We ran HSE06 on H in an interstitial position neighboring N substituting for O in bixbyite Y2O3 and found that its trap level Et − Ev (+3/+4) is 0.97 eV, its trap depth Ec − Et (+3/+4) is 4.69 eV, its trap level Et − Ev (0/+3) is 1.25 eV, its trap depth Ec − Et (0/+3) is 4.41 eV, its trap level Et − Ev (−2/0) is 4.53 eV and its trap depth Ec − Et (−2/0) is 1.13 eV.
When a (011)-oriented SrYAgSe3 surface in Cmcm (Ag termination above Se) is calculated with r2SCAN+rVV10, the surface formation energy is 0.60 J/m².
We ran r2SCAN with HSE06 band edges on Ba vacancy in Ba2MgMoO6 in Fm-3m (in the growth that favours it most) (remark: further charges may be stable) and found that its formation energy with the Fermi level at midgap is 2.76 eV.
We ran r2SCAN on a random alloy of Pd0.75Rh0.25Te in P63/mmc and found that its ΔH_mix is -1.6 meV per atom, its mixing enthalpy interaction parameter is -0.017 eV per shared site, its crystal density is 9.08 g/cm^3 and its relative volume of mixing ΔV_mix/V_Vegard is 0.2 %.
When a disordered solid solution of Ta0.5W0.5Se2 in P63/mmc is calculated with r2SCAN+rVV10, the mean magnitude of ms(Ta) inside atomic spheres is 0.06 μB and the mean magnitude of ms(W) inside atomic spheres is 0.11 μB.
When O on F's site in PtF4 in Fdd2 (site 16b at 0.12 0.09 0.26) is calculated with DD-RSH-CAM, the trap level Et − Ev (−1/0) is 4.62 eV and the trap depth Ec − Et (−1/0) is 1.41 eV.
When a dilute Cu impurity in LiYbSb in Pnma is calculated with r2SCAN (remark: it replaces Li), the enthalpy of solution at saturation is 0.18 eV and the misfit volume ΔV is -8.2 Å³ per solute atom.
When a Si vacancy in Tb3CuSiSe7 in P63 is calculated with r2SCAN with HSE06 band edges (remark: further charges may be stable; 4f levels left out), the trap level Et − Ev (−4/−2) is 1.45 eV and the trap depth Ec − Et (−4/−2) is 0.91 eV.
When a (010)-oriented HfZr2NiRh2Al3 surface in Amm2 (Zr termination above Rh) is calculated with r2SCAN, the displacement of surface zirconium atoms away from the middle of the slab is -0.24 Å.
When the (010) surface of Ba3As4 in Fdd2 (ending in BaAs over BaAs2) is calculated with r2SCAN+rVV10, the displacement of surface arsenic atoms away from the middle of the slab is -0.05 Å and the displacement of surface barium atoms away from the middle of the slab is -0.03 Å.
When interstitial Al in Ca3Al2As4 in C2/c (in the growth that favours it most) is calculated with r2SCAN with HSE06 band edges, the formation energy with the Fermi level at midgap is 2.75 eV.
When the (11-20) surface of KMo3Te3 in P63/m (ending in Te over Te and Mo) is calculated with r2SCAN+rVV10, the workfunction is 3.92 eV.
We ran r2SCAN on a (100)-oriented ScSnTaO6 surface in P42nm (3 O termination above ScSnTa, from the bulk band edges) and found that its electron affinity (EA) is 4.97 eV.
We ran r2SCAN on a (0001)-oriented Li3SrMnN3 surface in R-3 (3 Li termination above 3 N, from the bulk band edges) and found that its ionization energy is 2.47 eV.
We ran r2SCAN+U on a (010)-oriented Nd2Co(SO4)2(TeO3)2 surface in P-1 (O termination above O and O) and found that its displacement of surface oxygen atoms away from the middle of the slab is -0.12 Å.
We ran HSE06 on a (0001)-oriented K2Mg2Si2O7 surface in P-31m (half a layer of K2O termination above Si, from the bulk band edges) and found that its electron affinity (EA) is -1.52 eV.
When a (001)-oriented Ba7Fe(BO3)6 surface in P-1 (BO termination above BaO2, from the bulk band edges) is calculated with HSE06, the ionization energy is 6.49 eV.
We ran r2SCAN on the (100) surface of CuAgGa4 in P4/mmm (ending in AgGa2 over CuGa2) and found that its workfunction is 4.52 eV.
When a (100)-oriented C15 HfCo2 surface (half a layer of Hf termination above 2 Co) is calculated with r2SCAN, the site-projected magnetic moment of the outermost Co atoms is 1.54 μB.
We ran HSE06 on Zn on In's site next to interstitial F in bixbyite In2O3 in Ia-3 (remark: Zn_In–F_i can rearrange into a lower defect) and found that its total spin moment for q = -1 is 1 μB and its total spin moment for q = -2 is 0 μB.
We ran r2SCAN with HSE06 band edges on Ge substituting for B in orthorhombic PrBO3 (remark: further charges may be stable) and found that its zero-phonon line (ZPL) for hole capture at q = -1 is 3.38 eV, its lattice reorganization energy λ (h⁺ capture, initial q = -1) is 1.24 eV, its ⟨ħω⟩ (h⁺ capture, initial q = -1) is 73 meV, its Huang–Rhys factor (lower bound) for hole capture in the -1 charge state is 17.0, its classical activation energy for non-radiative capture of a hole by the defect with charge -1 is 0.92 eV and its free-to-bound emission peak (radiative hole capture, initial q = -1) is 2.13 eV.
We ran r2SCAN with HSE06 band edges on P on Si's site in La3AgSiS7 in P63 (in the growth that favours it most) (remark: further charges may be stable) and found that its defect formation energy of the +1 charge state for EF at the valence band edge is -1.46 eV, its defect formation energy of the -1 charge state for EF at the valence band edge is 3.00 eV, its defect formation energy of the -2 charge state for EF at the valence band edge is 5.89 eV and its defect formation energy of the -3 charge state for EF at the valence band edge is 8.22 eV.
We ran r2SCAN on a (110)-oriented TbMn4Al8 surface in I4/mmm (half a layer of Mn termination above 2 Al) and found that its mean of the two principal surface stresses (tension positive) is 0.9 N/m.
When a (100)-oriented Na3OCl surface in Pm-3m (half a layer of NaCl termination above Na2O, from the bulk band edges) is calculated with HSE06, the electron affinity (EA) is 0.87 eV.